ZnPbTe2 (space group R3m), -1% biaxial strain parallel to (0001) by r²SCAN+D3(BJ) -> harmonic mean of the directional hole effective masses 0.394 m0, total energy per atom referenced to zero strain 1.545 meV per atom, average in-plane stress (tensile positive) -0.709 GPa
MnFeSe2 (space group P-4m2) by rev-vdW-DF2+SOC -> density of states within about 0.2 eV of the Fermi energy 0.868 states/eV per atom, largest single-site spin moment (m_max) 1.648 μB, max. abs. orbital moment on a single atom 0.047 μB
AlPdSr2 (space group R3m) by MS2 -> calculated energy gap 0.0 eV
Ag3AuO6 (space group P1) by DFT-HSE06 -> calculated smallest direct gap 1.932 eV
Ba2Zn2GeSn (space group P-6m2) by SevenNet-l3i5 (machine-learned potential) -> minimum optical phonon frequency ω_min at the Γ point (imaginary modes negative) 45.56 cm-1
MnBr2 (space group P4/nbm) by DFT (LDA) (remark: doubtful) -> harmonic mean of the directional hole effective masses 1.594 m0
SnCd4SiO8 (space group P3m1) by DFT-r2SCAN -> calculated smallest direct gap 1.292 eV
Ga2LiSc2 (space group P4/mbm) by DFT-r2SCAN -> calculated energy gap 0.0 eV
BeHgMg2Te4 (space group P3m1) by DFT-r2SCAN -> E_f -0.6 eV atom⁻¹
Au2ScInS4 (space group P2221) by DFT-PBEsol -> length of lattice vector a 5.982 Å, length of lattice vector b 11.39 Å, cell length c 5.362 Å, ρ 6.201 g/cm^3, avg. NN distance rNN 2.388 Å
SnRh4Y2Mg2Si3 (space group P-1), P-1 chemical order, 42% hetero-pairs by MACE-MPA-0 (machine-learned potential) -> polycrystalline shear wave velocity 2.887 km/s, ΘD (elastic) 366.7 K
Sn2In5 (space group C2/m), uniaxially strained by +0.5% along [100] by DFT (LDA) (remark: doubtful) -> density of states within about 0.2 eV of the Fermi energy 0.452 states/eV per atom
potassium sodium niobate (space group Amm2) by DFT (LDA) (remark: doubtful: it includes the strain energy of another functional's geometry) -> E_f -2.9 eV atom⁻¹
NbTa2TiS8 (space group P2/m), shear strain of +1.8% between the [100] and [001] directions by HSE06+D3(BJ) -> density of states within about 0.4 eV of the Fermi energy 0.347 states/eV per atom, total energy per atom referenced to zero strain 0.556 meV per atom, shearing stress (τ) 0.537 GPa
Mg2SnF6 (space group P-62m), uniaxially strained by -1% along [0001] by DFT-PBEsol -> minimum optical phonon frequency ω_min at the Γ point (imaginary modes negative) 31.34 cm-1, average high-frequency dielectric constant 2.595, n_avg (long-wavelength limit, mean over directions) 1.611, birefringence (ne − no) 0.018
ordered Cd0.2Hg0.8S (space group I-4) by Stillinger-Weber (force field) -> bulk elastic modulus 67 GPa
InGa4N2As3 (space group R3m) by PET-OMat-S (machine-learned potential) -> E_f 0.0 eV atom⁻¹
FeGa12 (space group Im-3) by DFT-PBEsol -> density of states within about 0.4 eV of the Fermi energy 0.379 states/eV per atom
ordered Zr0.5Ti2.5S4 (space group Cmmm) by GFN1-xTB (tight binding) -> V/N 17 Å³ per atom
MnTlOSe (space group P4/nmm) by PBEsol+DMFT -> maximum dynamically screened moment of a d shell in the paramagnetic state 4.585 μB, highest instantaneous on-site magnetic moment of the d electrons 4.637 μB
PdFe3Sc4 (space group Cmmm) by PET-OMat-S (machine-learned potential) (remark: doubtful: it relaxed to a cell whose proportions differ from the given one's by over 8%; without LO-TO splitting) -> highest Γ-point phonon frequency 290 cm-1
Cu6HfSb (space group P4/mmm) by N12 -> density of states within about 0.2 eV of the Fermi energy 0.320 states/eV per atom
In2NiAu3 (space group P3m1) by DFT-HSE06 -> calculated energy gap 0.0 eV
Ni5PdFe2 (space group Pmmm) by DFT-r2SCAN (remark: doubtful: it includes the strain energy of another functional's geometry) -> E_f -0.1 eV atom⁻¹